| formula | symmetry | system | theory | remark | result |
|---|---|---|---|---|---|
| Pd$_3$Pb$_2$As | Cmc2$_1$, #36 | r²SCAN geometry, cell setting with c < b < a | HSE06 | - | ballistic conductance per unit area across the (111) plane 0.315 ×10¹⁵ S/m² |
| diamond cubic Si | Fd-3m | Sn on Si's site next to interstitial C, charge -1, spin 1/2, about Cs symmetry, nucleus: Si with 1 C at 1.79 Å and 3 Si at 2.32 to 2.41 Å, 3.1 Å from the atom with the most spin | DD-PBE0 on HSE06 geometries | probably depends on the cell's size; the isotropic part lacks core polarization | ²⁹Si Fermi contact term -52.5 MHz; ²⁹Si anisotropic hyperfine parameter b (with A∥ = a + 2b) -0.60 MHz |
| gas-phase dissociation SbH2(NEtMe) → SbH(NEtMe) + H | - | - | r²SCAN-D4//ωB97X-D3(BJ) | not checked against measurements | 0 K bond dissociation energy 2.53 eV |
| two-atom system of uncharged H and Mn in free space | - | lowest-energy spin-unrestricted solution found | scalar-relativistic r²SCAN | - | net number of unpaired spins at a separation of 0.25 Å 4; net number of unpaired spins at a separation of 0.3 Å 4; net number of unpaired spins at a separation of 0.35 Å 4; net number of unpaired spins at a separation of 0.4 Å 4; net number of unpaired spins at a separation of 0.45 Å 4; net number of unpaired spins at a separation of 0.5 Å 4 |
| silanol-terminated SiO$_2$(101) in the α-cristobalite structure, α$_{OH}$ = 4.9 OH/nm² (single silanols only) | - | reaction O-WCl4* + AlMe3 → O-WMeCl3* + AlMe2Cl (ligand swap with a co-reactant; following O-H* + WCl5 → O-WCl4* + HCl; the grafted W is bonded to one O and one OH of the surface), lateral cell area of 1.63 nm² | RPBE//r²SCAN+rVV10 | not checked against measurements | energy barrier measured from the adsorbed state 0.00 eV; E$_{TS}$ relative to separated reactants -0.37 eV; energy barrier of the reverse surface reaction, from adsorbed products 0.54 eV; overall kinetic barrier for reaction and desorption (largest cumulative climb between any state and a later one) 0.00 eV |
| an N dangling bond (backed by three Ga) near the interface of Al2O3 on Al0.25Ga0.75N(0001) | - | 1.2 Å into the Al0.25Ga0.75N from interface 2, the N face, (000-1), of Al0.25Ga0.75N against Al2O3 | HSE06 | one site in one model; this method failed its lab check on Si and SiC | defect transition level (0/-1) above E$_V$ of Al$_{0.25}$Ga$_{0.75}$N 1.53 eV; distance below the Al$_{0.25}$Ga$_{0.75}$N CBM of the Fermi level at which charge states 0 and -1 have equal formation energy 2.19 eV; thermodynamic charge-state transition energy (0/-1) measured from the valence band top of amorphous Al$_2$O$_3$ 2.56 eV; trap depth below the conduction band of amorphous Al$_2$O$_3$, 0/-1 transition 2.88 eV |
| amorphous phase of In-Ga-Zn-O with 1:3:6 cation stoichiometry | - | O atom (neighbours Ga at 1.87 Å (which has 4 O), Zn at 1.97 Å (4 O), Zn at 1.97 Å (4 O), Zn at 2.25 Å (5 O)), pristine, quenched model 2, 1 eV broadening, energies calibrated against the measured ZnO peak | r²SCAN with half a core hole | such values missed their lab check; a learned potential made the glass | O K-edge XANES onset energy at σ = 0.25 Mb 532.20 eV; intensity-weighted mean energy of the O K-edge absorption (528–548 eV) 539.01 eV; O K-edge XANES peak energy (peak 1 of 3) 535.1 eV; absorption peak position E$_{peak}$ at the O K edge (peak 2 of 3) 538.3 eV; hν at O K-edge XAS peak 3 of 3 541.5 eV |
| diamond-cubic germanium | Fd$\bar{3}$m, #227 | substitutional nitrogen, q = -1, n$_{def}$ = 1 × 10²⁰ cm⁻³, no scattering by free carriers | HSE06 (partly with r²SCAN force constants) + T-matrix and Boltzmann transport | the same calculation in r2SCAN missed its lab check on dopants that give free carriers; from a small supercell, whose images affect the defect strongly; the force constants are rough | lattice thermal conductivity κ$_L$ at 200 K 63.6 W/(m·K); lattice thermal conductivity κ$_L$ at 400 K 35.5 W/(m·K); lattice thermal conductivity κ$_L$ at 600 K 24.7 W/(m·K) |
| OH-terminated amorphous InGaZnO$_4$ (6.9 OH nm⁻²) | - | Cl atom (bonded to Zn of the surface; accepting an H bond from O) of reacted GaCl3 (split into Cl2Ga (on O) and Cl (on Zn)), areal coverage of 0.86 per square nanometer | PBEsol ΔSCF on r²SCAN+rVV10 geometries | its lab check passed, but had no case like this; one small patch, and a learned potential made the glass; the surface is metastable, as it has a lower form; other products may be lower | binding energy E$_b$ of the chlorine 2p3/2 level with respect to the vacuum level of the surface without adsorbates (calibrated to one measured line) 203.09 eV |
| amorphous phase of In-Ga-Zn-O with 5:1:6 cation stoichiometry | - | O atom (bonded to 1 In and 3 Zn; 3.13 Å from the defect) at an O vacancy (charge 0; the missing O was bonded to 1 In, 1 Ga and 1 Zn; nearest metals Zn at 1.5 Å, Ga at 1.7 Å, In at 2.7 Å, Zn at 3.2 Å and Zn at 3.4 Å) | r²SCAN | not checked against measurements; a learned potential made the glass; it may ionize in a larger cell; with the core hole its sign may differ | initial-state chemical shift of the O 1s binding energy from its mean in the defect-free film 0.19 eV; O 1s BE shift (initial state only, same atom, defective minus pristine) -0.03 eV |
| a-GaZnO (Ga:Zn = 1:5) | - | Zn atom (bonded to 4 O; 3.13 Å from the defect) at interstitial H (charge -1; as a hydroxyl; nearest metals Zn at 2.3 Å, Zn at 2.4 Å, Ga at 2.5 Å, Zn at 2.5 Å and Zn at 2.6 Å) | r²SCAN | not checked against measurements; a learned potential made the glass; it may ionize in a larger cell; metals trap two of the electrons, and in HSE06 such forms are almost never as stable as charge +1; includes a lasting rearrangement of the glass; without the cell's charged background, about 0.2 eV higher per unit of positive charge; with the core hole its sign may differ | initial-state chemical shift of the Zn 1s binding energy from its mean in the defect-free film -0.20 eV; Zn 1s BE shift (initial state only, same atom, defective minus pristine) -0.02 eV |
| surface reaction CH$_3$CH$_2$C_ads → CH$_3$CHC_ads + H_ads on NiSi(010) terminated by both Ni and Si atoms (axis convention b < a < c) | - | - | RPBE//rev-vdW-DF2 | - | transition-state energy relative to the adsorbed reactant 0.75 eV |
| bare TiN(100) | - | reaction [CHO2]* + MoCl5 → Cl* + [CHO2]MoCl4* at a full inhibitor layer of HCOOH (bound by HCOOH → CHO2* + ½ H2; 5.6 per nm²), 1.78 nm² cell | r²SCAN+rVV10 | not checked against measurements; from a constrained structure, not a true saddle; the adsorbed precursor is ionized, so this holds only at about one per cell | reaction barrier from the adsorbed state 0.98 eV |
| reaction Al(hfac)(CH3)* → Al(hfac)* + CH3* on Cu(111) | - | hfac: hexafluoroacetylacetonate | harmonic transition-state theory on r²SCAN+rVV10//rev-vdW-DF2 | the same calculation in rev-vdW-DF2 missed its lab check on barriers | log10 of the rate constant of the forward reaction in s⁻¹ at 200 °C 2.5; log10 of the rate constant of the forward reaction in s⁻¹ at 300 °C 4.2; log10 of the rate constant of the forward reaction in s⁻¹ at 400 °C 5.4; lg(k$_{rev}$/s⁻¹) at 300 °C, site-normalised, unit coverages 9.9 |
| isolated slab with 3 metal-atom layers built from bulk non-polar Pbcn ZrO$_2$ in the (101) orientation | - | indexed with a = 5.0 Å, b = 5.6 Å, c = 5.2 Å, no adsorbates | LDA on r²SCAN+rVV10 geometries | not checked against measurements | bulk energy of the parent phase with respect to monoclinic P21/c bulk 198.1 meV per cation |
| 180° ferroelectric domain wall parallel to (100) in the polar orthorhombic (Pca2_1) phase of Hf$_{0.5}$Zr$_{0.5}$O$_2$ | - | with the tetragonal pattern kept and the polar layers shifted by half a cell, cations ordered in planes that alternate along c | HSE06 on r²SCAN+rVV10 geometries | not checked against measurements; no true barrier, as the top lies below an end in this method | barrier for rigid one-step wall motion, O staying in its cation tetrahedron -5.9 mJ/m² |
| aqueous cleavage of the Si-N bond of Si(OSi(OH)3)(OH)2-NHSiH3 (a cluster model of nitride with silica on it) by HF | - | associative pathway, 3 additional explicit waters, etchant concentration 1 mol/L | ωB97M-V/C-PCM//B3LYP-D4 | this method missed its lab check | ΔG of the reactant complex vs. separated reactants (25 °C) 24.3 kJ mol⁻¹; ΔG‡(TS1) vs. separated reactants (Si–F formation, 25 °C) 36.8 kJ mol⁻¹; ΔG(separated reactants → intermediate adduct) at 25 °C -19.3 kJ mol⁻¹; Gibbs free energy change ΔG on going from the separated reactants to the second TS (Si–N scission) at 25 °C -2.2 kJ mol⁻¹; Gibbs free energy of the product complex relative to the separated reactants at 25 °C -35.7 kJ mol⁻¹ |
| restructured clean β-Ga$_2$O$_3$(010) after a surface hydrogen uptake of 10.2 atoms nm⁻² | - | A = 1.37 nm² per surface cell | r²SCAN+rVV10 | a rebuilt layer, which a real surface needn't reach | no. of broken back bonds (whole cell) 14 |
| bare CoSi$_2$(111) slab whose topmost trilayer is Si–Co–Si | - | surface Co atom (bonded to 6 Si, and to C and Al of the adsorbate; 0.1 Å below the adsorbate-free surface's top heavy atom) beside intact adsorbed AlMe3, areal coverage of 0.91 per square nanometer | r²SCAN+rVV10 | at best metastable, as a reacted form is lower | min. Co-Si bond distance 2.26 angstrom; Co-Si bond length (max) 2.50 angstrom; Co–C(ads) bond length 2.14 angstrom; Co–Al(ads) bond length 2.67 angstrom |
| Ir_6 cluster on 1L-MoTe$_2$ | - | most stable three-dimensional or standing geometry | r²SCAN+rVV10 | - | shortest Ir-Ir internuclear distance in the cluster 2.37 angstrom; closest contact with a surface Te atom 2.49 angstrom; net Bader charge of the cluster -1.41 e; total Hirshfeld spin moment of the cluster 0.5 μB; energy to detach the cluster from the support with its shape held frozen (positive if bound) 8.99 eV |
| zinc-blende indium(III) phosphide | - | copper interstitial migration, path: the lowest for long-range travel, charge +1 | r²SCAN | this method missed its lab check | migration volume ΔV$_m$ = ∂E$_m$/∂P -1.8 Å3; dE_m/dε for in-plane biaxial strain, (001) plane (ε > 0 in tension) 7 meV/%; minimum strain derivative of the migration barrier over orientations, uniaxial stress along [110] (tensile strain positive) -12 meV/%; largest (most positive) strain coefficient of the migration energy among orientations, under uniaxial tension along [110] 19 meV/% |
| gas-phase dissociative ionization e⁻ + NHEt → C2H5 + NH⁺ + 2 e⁻ | - | parent molecule: ethylaminyl radical | CCSD(T)//ωB97X-D3(BJ) | not checked against measurements; a ground state's spin is unsure; spin-contaminated | 0 K thermochemical limit for the reaction 16.78 eV |
| amorphous carbon-doped silicon oxide (SiCOH) with a methyl/Si molar ratio of one third (represented by Si$_{30}$C$_{10}$O$_{55}$H$_{30}$) | - | reaction Si-CH3 + NH3 → Si-NH2 + CH4 of one molecule with one Si-CH3 bond, for one 1.84 Å Si–C bond selected for low transition-state energy, attacked Si coordinated by 3 O and 1 C, leaving C by 3 H and 1 Si, at 107°, 113° and 114° to the breaking bond | transition-state theory on r²SCAN+rVV10 | not checked against measurements; the glass is a bond-switching model; no tunnelling or back reaction | log10(A/s⁻¹) at 25 °C (ZPE term included in A) 14.3; log10 of the first-order rate constant in s⁻¹ at 400 °C for a molecule adjacent to the bond -1.1; log₁₀ k$_{eff}$ (effective rate per bond in s⁻¹, equilibrium with 1 bar gas, 400 °C) -8.1; log10(A/s⁻¹) at 400 °C (ZPE term included in A) 13.1; log10 of the first-order rate constant in s⁻¹ at 900 °C for a molecule adjacent to the bond 4.6; log₁₀ k$_{eff}$ (effective rate per bond in s⁻¹, equilibrium with 1 bar gas, 900 °C) -2.1 |
| rutile-structured TiO$_2$ | - | fully strained (101) epi film on RhO$_2$, SG P21/c, ideal rutile a, b, c axes | LDA | the same calculation in PBEsol on the r2SCAN+rVV10 structure missed its lab check | optical dielectric constant along the a axis 7.66; electronic dielectric constant ε$_∞$ along b 7.41; optical permittivity ε$_∞$ along c 8.80 |
| layered perovskite Sr$_3$Ti$_2$O$_7$ (Ruddlesden-Popper) with 1 La in place of Sr and 1 Al in place of Ti for every 2 formula units | - | lowest arrangement found, stress-free, space group Pm, the ideal Ruddlesden-Popper cell's axes a ≤ b, single domain at 0 K and fixed strain | PBEsol | the same calculation in r2SCAN+rVV10 missed its lab check; functionals disagree on whether it's polar; seems to include a switch that may be irreversible; the cell is polar, so this may be a frozen ferroelectric's response | differential permittivity along b averaged over fields from −1 to +1 MV/cm 79.1; change in b-axis polarization from 0 to 1 MV/cm, for the stiffer sign of the field 5.84 μC cm⁻²; energy-storage density W at E = 1 MV/cm (E ∥ b, stiffer polarity) 2.80 J/cm³; field-induced polarization at 1 MV/cm along b in the softer sense 8.00 μC cm⁻²; dielectric energy density at 1 MV/cm applied in the more easily polarised sense of the b axis 2.92 J/cm³ |
| zinc-blende Ge$_{0.5}$Si$_{0.5}$ | - | magnesium substitutional on silicon, modeled as ordered, charge state q = -2, no phonon scattering by electrons or holes | PBEsol (partly with r²SCAN force constants) + T-matrix and Boltzmann transport | the same calculation in r2SCAN missed its lab check on dopants that give free carriers; the change in the bonds probably reaches beyond the atoms calculated; the real, disordered material conducts heat much less well | κ$_{ph}$ (T = 300 K, n$_{def}$ = 1 × 10¹⁷ cm⁻³) 108 W/(m·K); lattice thermal conductivity (LTC) with 1 × 10^18 defects/cm^3 at room temperature 102 W/(m·K); lattice thermal conductivity (LTC) with 1 × 10^19 defects/cm^3 at room temperature 79.3 W/(m·K); lattice thermal conductivity at room temperature for a defect concentration of 1 × 10²⁰ cm⁻³ 42.1 W/(m·K); lattice thermal conductivity at room temperature for a defect concentration of 1 × 10²¹ cm⁻³ 16.1 W/(m·K) |
| surface reaction CF$_2$O_ads → CF$_2$_ads + O_ads on single-crystal Ir(211) | - | - | RPBE//rev-vdW-DF2 | - | transition-state energy relative to the adsorbed reactant 0.96 eV; apparent activation energy relative to the gas-phase reactant 0.54 eV |
| single O vacancy near where noncrystalline Al$_2$O$_3$ meets the (11$\bar{2}$0) face of ZnO | - | 0.5 Å into the ZnO from interface 1, total charge 0, reaction: the O vacancy + H2 → 2 H on its cations | HISS | one path at one site in one model; the H2 is bound to the site; not checked against measurements | initial-state energy relative to the isolated neutral site and gas-phase H$_2$ 0.57 eV; transition-state energy relative to the isolated neutral site and gas-phase H$_2$ 1.35 eV; relative energy of the final state (zero: separated neutral site and H$_2$ gas molecule) -0.24 eV |
| polar Pca2₁ phase of HfO$_2$ with 12.5 cat.% Y and compensating vacancies on 3.12% of O sites | - | (111) thin film under +2% biaxial strain, one quasirandom Hf$_{28}$Y$_4$O$_{62}$ supercell | r²SCAN | not checked against measurements | calculated electronic band gap (counting any defect levels) 4.35 eV |
| reaction AlH2(Cp)* → AlH(Cp)* + H* on Al-terminated Al3Ti(110) | - | - | rev-vdW-DF2 | this method puts whole depositions too far uphill | reaction energy with each species adsorbed separately 0.13 eV |
| Ru(0001), with a quarter layer of O in hcp hollows (2×2), after adsorbing 23.8 F per nm² | - | 1.01 nm² cell | r²SCAN+rVV10 | a rebuilt layer, which a real surface needn't reach; this method missed its lab check on level shifts | work function 7.57 eV; work function change upon surface modification 2.28 eV |
| surface reaction CH$_3$C(CH$_2$)OH_ads → CH$_2$C(CH$_2$)OH_ads + H_ads on single-crystal Ni(111) | - | - | harmonic transition-state theory on optB88-vdW//rev-vdW-DF2 | the same calculation in rev-vdW-DF2 missed its lab check on barriers | log10 of the rate constant of the forward reaction in s⁻¹ at 200 °C 5.9; log10 of the rate constant of the forward reaction in s⁻¹ at 300 °C 7.1; log10 of the rate constant of the forward reaction in s⁻¹ at 400 °C 8.0; lg(k$_{rev}$/s⁻¹) at 300 °C, site-normalised, unit coverages 5.6; reactive sticking coefficient at 300 °C (log10) -1.1 |